First-principles data

When interstitial C at the asymmetric 35.4° grain boundary (1 -4 1)/(-11 -4 5) (Σ27) in fcc Rh (site ranked 3 of 129 from the most stable by a learned potential, 1.09 solute atoms per nm²) is calculated with r²SCAN, the shortest C–Rh interatomic distance is 1.95 Å, the net atomic charge of the C solute from Bader analysis is -0.55 e and the volume of the Voronoi polyhedron around the C solute is 9.7 Å3.